DFT results

Sr4BiSb(100) slab (I4mm, #107), 7.5 Å slab by PET-OMat-S (machine-learned potential) -> surface energy 0.41 J/m²
MgFeClI3, sheet by PBE (remark: doubtful) -> work function 4.98 eV
SnSi3C2Ge2(11-20) slab (P3m1, #156), 3.6 Å slab by PET-OMat-S (machine-learned potential) -> surface energy 0.58 J/m²
Cd3HgZnTe5(010) slab (Cm, #8), 4.5 Å slab by PBE0@PBE -> ionization energy 6.09 eV
Pb3Se2Te (I4/mmm), (110) surface, 12.5 Å film by PBEsol -> ionization energy 4.45 eV
NaTl-type LiZn (Fd-3m), Cd substituting for Zn, 1 in 16 by PBE -> lattice constant a 6.201 Å, mean distance from the doped site to its 8 nearest neighbours 2.762 Å, change in volume per atom 1.829 %
TiNiSi (F-43m, #216) by PBEsol -> electron effective mass 0.88 electron masses
AgInCuSn (Pmn21) by SevenNet-l3i5 (machine-learned potential) -> bulk modulus 59 GPa
BaIn4, (100) film, about 7 Å thick, with Al for the outermost In by r2SCAN+rVV10 (remark: doubtful) -> density of states within about 0.2 eV of the Fermi level 0.737 states/eV per atom
InGaAl2O6 (R3, #146), neutral Al_i defect, 40-atom simulation cell, with respect to the elemental phases by SevenNet-0 (machine-learned potential) -> formation energy 1.78 eV
TaWN2 (Pmm2, #25), neutral H_i defect, supercell size: 32 atoms by r²SCAN -> density of states within about 0.4 eV of the Fermi level 0.379 states/eV per atom
ZrTiSi2 (Pmc21), neutral Ti vacancy, 32-atom cell, from the pure elements by PBE (remark: doubtful: it includes the strain energy of another functional's geometry) -> formation energy 3.42 eV
HfC (hafnium monocarbide), thin film exposing the (001) face, thickness ≈ 12 Å by PBEsol -> work function 4.26 eV
Ta2O5 (tantalum(V) oxide) (Cmmm, #65), As_O defect (site 3 of 3), 1/20 substitution by r²SCAN -> lattice constant a 3.782 Å, lattice constant b 14.06 Å, lattice constant c 3.821 Å, mean distance from the doped site to its 2 nearest neighbours 2.449 Å, change in volume per atom 5.276 %
CuO (copper(II) oxide) (P42/mmc, #131), N_O defect, with 12.5% nitrogen by PBE -> lattice constant a 2.940 Å, lattice constant c 5.139 Å, mean distance from the doped site to its 4 nearest neighbours 1.923 Å, change in volume per atom -0.968 %
Sn2STe (R-3m, #166) by PBE -> formation energy -0.33 eV per atom
B3P2N (Cmc21), O substituting for P, 1 in 16 by PBEsol -> lattice constant a 8.882 Å, lattice constant b 5.177 Å, lattice constant c 4.859 Å, mean distance from the doped site to its 4 nearest neighbours 1.862 Å, change in volume per atom -1.363 %
TiOBr (titanium oxybromide) (Pmmn, #59), nanosheet, 2-layer-thick film by PBE+D3(BJ) (remark: doubtful) -> cleavage energy 0.37 J/m²
In3P2Sb (Imm2, #44) by r²SCAN -> lattice constant a 4.324 Å, lattice constant b 12.98 Å, lattice constant c 6.112 Å, density 5.114 g/cm³, mean distance to the nearest neighbour 2.600 Å, shortest distance between two atoms 2.562 Å
K2SnTe3(001) slab (Cmce, #64), 8.8 Å slab by PBE -> electron affinity 3.95 eV
GaSb (I-4m2), Se substituting for Sb, under +3% of biaxial strain in the (001) plane, 1 in 16 by PBE (remark: doubtful: it includes the strain energy of another functional's geometry) -> substitution energy -0.08 eV
SnGe7 (P3m1), neutral Ge vacancy (site 3 of 7), 32-atom cell by PBEsol (remark: doubtful) -> net spin moment of the cell 0.141 μB, largest spin moment on one atom 0.010 μB
InAl3N4(010) slab (Cm, #8), 8.0 Å slab by LDA (remark: doubtful: it includes the strain energy of another functional's geometry) -> surface energy 2.08 J/m²
Ga2AlP3(11-20) slab (P3m1, #156), 5.7 Å slab by HSE06@PBE -> computed smallest direct gap 1.320 eV